Calculated properties

hydrogen-terminated silicon (100)-(2×1) with one hydrogen atom at each end of every dimer, band of the antisymmetric C-H stretch of CH3 bonded to N (mixed with the antisymmetric C-H stretch of CH3 bonded to C; the higher in wavenumber of 2 such; 2 modes per cell) at the reacting site after the step Si-H* + Mo(NtBu)2(NMe2)2 → Si-Mo(NtBu)2(NMe2)* + HNMe2, A_cell = 1.2 nm²; r²SCAN+rVV10 (remark: not checked against measurements; the product may have lower forms); per-cell infrared absorption intensity for light polarized normal to the surface: 2.6 km/mol
tetragonal SrTiO₃(001) (SrO termination), hydroxylated: 3.3 nm⁻² OH bridging two Sr, 3.3 nm⁻² lattice OH, etch step *Ti + *OH + HF(g) + NH3(g) → *Ti-F + H2O(g) + NH3(g) (HF turning OH into H2O, with NH3 as the proton's relay, with its F going to Ti), A = 1.21 nm² per surface cell; RPBE//r²SCAN+rVV10 (remark: not checked against measurements; a better way to the gas may need less; the surface is metastable, as it has a lower form); desorption energy (E_des) of both product molecules: 0.67 eV
interstitial H defect near the a-Al₂O₃/β-Ga₂O₃ interface with (2̄01) orientation, z = 4.7 Å into a-Al₂O₃ (z = 0 at interface 1), nearest bonded atoms 1 O at q = +1 and 2 Al at q = -1; HSE06 (remark: one site in one model; one charge is only metastable; its depth differs with its charge; this method missed its lab check); Fermi-level position of the +1/0 charge-state crossover above the β-Ga₂O₃ VBM: 6.78 eV; transition level below conduction band of β-Ga2O3 (+1/0): -2.58 eV; ε(+1/0) − E_VBM, a-Al₂O₃: 6.10 eV; trap depth below the conduction band of amorphous Al₂O₃, +1/0 transition: -0.66 eV
fluorinated monoclinic ZrO2(001), with 7.5 bridging F per nm², etch step *ZrF2 + *O + HF(g) + HF(g) → *ZrF2-F + *O-H + HF(g) (HF splitting its H-F bond over ZrF2 and O, with a second HF as the proton's relay), 1.07 nm² slab model; RPBE//r²SCAN+rVV10 (remark: not checked against measurements); combined adsorption energy E_ads of both molecules in the pre-reaction complex (negative if favourable): -0.71 eV; overall reaction energy (isolated reactants to isolated products): -0.87 eV; reaction energy before product desorption (relative to isolated reactants): -1.18 eV; energy required to desorb the volatile reaction product: 0.31 eV
a-InGaO (In:Ga = 2:1), O atom (bonded to 2 In and 1 Ga; to 3 In and 1 Ga without the defect; 3.53 Å from the defect) at interstitial H (charge -1; as a hydroxyl; nearest metals Ga at 2.5 Å, In at 2.6 Å, In at 2.7 Å, Ga at 2.8 Å and In at 3.5 Å); r2SCAN (remark: such values missed their lab check; a learned potential made the glass; it may ionize in a larger cell; metals trap two of the electrons, and in HSE06 such forms are almost never as stable as charge +1); ¹⁷O quadrupolar coupling constant C_Q: 5.58 MHz; quadrupole asymmetry parameter η: 0.57
the gas-phase protolysis BCl3 + (CH3)3CNH2 → BCl2NHC(CH3)3 + HCl; PW6B95-D3(BJ)//ωB97X-D3(BJ); H(products) − H(reactants) at 298 K: -56.2 kJ mol⁻¹
a-GaZnO (Ga:Zn = 2:1), Zn atom (bonded to 4 O at 1.93 to 2.04 Å), pristine structure from quench run 8; r2SCAN (remark: such values missed their lab check; a learned potential made the glass); ⁶⁷Zn NMR quadrupolar coupling parameter C_Q: -19.7 MHz; quadrupole asymmetry parameter η: 0.63
amorphous Ga-Zn oxide (Ga:Zn = 1:5), Zn atom (bonded to 3 O and 1 H; to 4 O without the defect; 1.79 Å from the defect) at an O vacancy holding one H (charge +1; as H on metal; the missing O was bonded to 5 Zn; nearest metals Zn at 1.9 Å, Zn at 2.3 Å, Zn at 2.3 Å, Zn at 2.4 Å and Zn at 2.7 Å); r2SCAN (remark: not checked against measurements; a learned potential made the glass; without the cell's charged background, about 0.2 eV higher per unit of positive charge; with the core hole its sign may differ); initial-state Zn 1s binding energy relative to the average for zinc in the defect-free film: 0.46 eV; defect-induced initial-state shift in the Zn 1s binding energy of the same atom: -0.07 eV
w-AlN, defect pair of Mg at the Al position and Ti at the Al position, charge -1, spin 1/2, about Cs symmetry, nucleus: Al with 4 N at 1.85 to 1.89 Å, 3.03 Å from the atom with the most spin, mean of 2 alike; DD-PBE0 on HSE06 geometries (remark: the isotropic part lacks core polarization); a_iso(²⁷Al): 15.0 MHz; axial part b of the aluminum-27 hyperfine interaction (A∥ = A_iso + 2b): 0.77 MHz
hydroxylated hexagonal La2O3(0001), with 10.0 OH per nm², reaction O-Ti(NMe2)3* + H2O → O-Ti(NMe2)2(OH)* + HNMe2 (co-reactant's ligand exchange; following O-H* + Ti(NMe2)4 → O-Ti(NMe2)3* + HNMe2; the grafted Ti is bonded to one O and one OH of the surface), 1.20 nm² cell; rev-vdW-DF2//r²SCAN+rVV10 (remark: not checked against measurements); adsorption energy before reaction (negative if bound): -0.57 eV; reaction energy ΔE, separated reactants → separated products: -0.50 eV; energy of reaction from isolated reactants to isolated products, at the best site identified: -0.69 eV; energy of the adsorbed products relative to the separated reactants, before desorption: -0.64 eV; E_des (product): 0.14 eV
amorphous In-Ga-Zn oxide (In:Ga:Zn = 2:3:1), Ga atom (bonded to 5 O; 3.78 Å from the defect) at interstitial H (charge -1; as a hydroxyl; nearest metals Ga at 2.5 Å, In at 2.6 Å, In at 2.7 Å, In at 3.0 Å and In at 3.2 Å); LAK on r²SCAN geometries (remark: such values missed their lab check; a learned potential made the glass; it may ionize in a larger cell; metals trap two of the electrons, and in HSE06 such forms are almost never as stable as charge +1; the sign means little, as η is near 1); ⁷¹Ga quadrupole coupling constant (C_Q): -6.5 MHz
SrF₂ (111) surface, top Sr atom (originally bonded to 7 F) carrying 2 CF3COO (the surface has 2 F fewer), A = 1.29 nm² per surface cell; r²SCAN+rVV10; Bader charge of the Sr atom: 1.71 e; total Bader charge on the ligands: -1.75 e; Δz(Sr), outward positive: 0.01 Å; shortest strontium–surface bond length: 2.42 Å; N_b(Sr–surface), remaining: 5